Calculated properties

Within DD-PBE0 on HSE06 geometries, the nitrogen–vacancy complex (N_O–V_Al) in theta-Al2O3 (charge -2, spin 1, on the Al site with 4 O at a mean 1.77 Å and the O site with 3 Al at a mean 1.83 Å, about Cs symmetry, nucleus: Al with 5 O at 1.84 to 2.09 Å and 1 N at 1.93 Å, 1.93 Å from the atom with the most spin, mean of 2 alike) is found to have a quadrupole coupling constant C_Q(²⁷Al) of -4.11 MHz and a local spin population from Voronoi analysis of 0.008 electrons. Aluminum-site chromium (Cr_Al) in wurtzite AlN (charge 0, spin 3/2, about Cs symmetry, nucleus: Al with 4 N at 1.88 to 1.90 Å, 3.13 Å from the atom with the most spin, mean of 2 alike) was studied in PBEsol on HSE06 geometries, where its quadrupole coupling constant C_Q(²⁷Al) equals 1.33 MHz and its local spin population from Voronoi analysis equals 0.016 electrons.